Crystal  Symmetry  Theory  Tc obtained from the isotropic Eliashberg equations with the r²SCAN functional [K]  expt.
InTe  Fm-3m  isotropic Eliashberg theory in r²SCAN  3.4  superconducting temperature = 3.5 K (NaCl type, metastable, retained from high pressure, approximate)
Tc2TiSc  Fm-3m  isotropic Eliashberg theory in r²SCAN  5.0  -
PbLa3O  Pm-3m  isotropic Eliashberg theory in r²SCAN  4.1  -
CdAgLa  P-62m  isotropic Eliashberg theory in r²SCAN  3.4  -
rock-salt ZrAs  -  isotropic Eliashberg theory in r²SCAN  7.1  -
RuY2H6  Fm-3m  isotropic Eliashberg theory in r²SCAN  1.6  -
YZrN2  I41/amd  isotropic Eliashberg theory in r²SCAN  6.4  -
BeRu2Si  Fm-3m  isotropic Eliashberg theory in r²SCAN  0.9  -
Li2RhH3  Immm  isotropic Eliashberg theory in r²SCAN  0.7  -
TiSiS  P4/nmm  isotropic Eliashberg theory in r²SCAN  0.0  -
Pb3TlNi4Zr4  P-43m  isotropic Eliashberg theory in r²SCAN  0.0  -
GaTa3B4  P-6m2  isotropic Eliashberg theory in r²SCAN  0.8  -
SnRuZrLi  F-43m  isotropic Eliashberg theory in r²SCAN  10.4  -
Mg3GaN  Pm-3m  isotropic Eliashberg theory in r²SCAN  0.0  -
Cu2LiP2  I4/mmm  isotropic Eliashberg theory in r²SCAN  0.0  -
Tc2BH  P6_3/mmc  isotropic Eliashberg theory in r²SCAN  0.0  -